compound; space group; case; functional; remark; result; experiment
NaGaO2; Pna2_1, no. 33; (010) surface plane, 3.6 Å thick layer; DFT-HSE06; -; conduction band minimum below the vacuum level 2.60 eV; -
In4Ga3Sb7; Imm2, no. 44; V(Sb)⁰ defect (site 7 of 7), 28 atoms/cell; DFT-r2SCAN; -; "average displacement of first-nearest-neighbor atoms away from the defect site -0.249 Å; displacement d_max of the most displaced host atom 1.043 Å"; -
InBiSe2; R3m; (11-20) surface, 6.3 Å film; DFT-PBEsol; -; conduction band minimum below the vacuum level 4.00 eV; -
Co3Pd; P4/mmm; neutral Pd vacancy, 32-atom cell, Co-rich; r2SCAN+rVV10; doubtful: it includes the strain energy of another functional's geometry; formation energy 1.73 eV; -
IrSbP; P2_1/c, no. 14; (010) surface plane, 6.2 Å thick layer; DFT-r2SCAN; -; conduction band minimum below the vacuum level 4.56 eV; -
IrRhPd; P-3m1; (10-10) surface, 9.4 Å film; HSE03; doubtful: it includes the strain energy of another functional's geometry; surface energy 2.31 J/m2; -
CaIn6Ga; P4/mmm, no. 123; V(Ga)⁰ defect, 32 atoms/cell; DFT-r2SCAN; -; N(E) within ~0.4 eV of E_F 0.448 states/eV per atom; -
YIn3N4; Pm-3m, no. 221; V(Y)⁰ defect, 32 atoms/cell; DFT-r2SCAN; -; "average displacement of first-nearest-neighbor atoms away from the defect site 0.063 Å; displacement d_max of the most displaced host atom 0.067 Å"; -
BaPd5Au7; Imm2, no. 44; -; DFT-PBEsol; -; "N(E) within ~0.4 eV of E_F 0.505 states/eV per atom; G_Hill 36.86 GPa; VRH Young's modulus 101.4 GPa; Poisson's ratio (Hill) 0.376"; -
KAuSe; Cmcm, no. 63; (100) surface plane, 9.7 Å thick layer; DFT-PBEsol; -; calculated minimum direct band gap 1.774 eV; -
Ag2Al2Se3Te; C2, no. 5; Co(Al) defect, 25% Co-doped; DD-r2SCANH; -; "calculated width of the largest electronic gap close to E_F 1.633 eV; calculated electronic gap between occupied and empty levels 0.000 eV; total magnetic moment per cell 2 μ_B; max. atomic spin moment m_s 2.388 μ_B"; -
La2In; Pnma, no. 62; (001) surface plane, 4.9 Å thick layer; DFT-PBEsol; -; "average nearest-neighbor distance ⟨d_NN⟩ 3.210 Å; extent of the slab's atomic coordinates along the surface normal 3.570 Å; shortest interatomic distance d_min 3.122 Å"; -
WV2IrO8; Imm2, no. 44; (100) surface plane, 9.8 Å thick layer; DFT-PBEsol; -; magnetization M 0.12 μ_B/atom; -
Fe2AlGe; Fm-3m, no. 225; Sb(Ge) defect, substituted fraction x = 1/8; PET-OMat-S (machine-learned potential); -; substitution energy E_sub 0.88 eV; -
SrCo2N2; I4/mcm, no. 140; -; MACE-MPA-0 (machine-learned potential); -; mean atomic volume 15.4 Å³/atom; -
Ni6In2N; Fm-3m, no. 225; V(In)⁰ defect, 36 atoms/cell; mBEEF; doubtful: the average over energy may be far from the value at the Fermi level itself, and can even change the other way; N(E) within ~0.4 eV of E_F 0.598 states/eV per atom; -
Cs2NiH4; I4/mmm, no. 139; -; DFT (LDA); -; lowest optical-branch frequency at the BZ center (negative for an imaginary mode) 28.49 cm-1; -
ordered Hf0.5Zr1.5Pd; P4mm, no. 99; -; r2SCAN+rVV10; doubtful: it includes the strain energy of another functional's geometry; formation energy -0.51 eV per atom; -
Ta5Mo2; R-3m; (0001) surface, 6.5 Å film; r2SCAN+SOC; -; surface energy 3.61 J/m2; -
hexagonal CdSe; -; W(Cd) defect, substituted fraction x = 1/18; r2SCAN+rVV10; doubtful; calculated width of the largest electronic gap close to E_F 1.279 eV; undoped CdSe (hexagonal, P63mc): band gap 1.8 eV
Pt4SSe4Te3; Cm, no. 8; -; r2SCAN+rVV10; -; N(E) within ~0.4 eV of E_F 0.267 states/eV per atom; -
Y5BSe4; I4/m, no. 87; Sc(Y) defect (next to 2 B and 4 Se), substituted fraction x = 1/15; DFT-HSE06; -; substitution energy E_sub 0.63 eV; -
Mg3Ni5O8; R-3m, no. 166; Al(Ni) defect (site 1 of 3), substituted fraction x = 1/10; DFT-PBEsol; "not the ground state; doubtful: the cells may be in different spin or electronic states, so their differences needn't come from the stated change"; substitution energy E_sub -3.73 eV; -
CaPdCuGa; R3m, no. 160; -; PET-OMAD-S (machine-learned potential); -; formation energy -0.48 eV per atom; -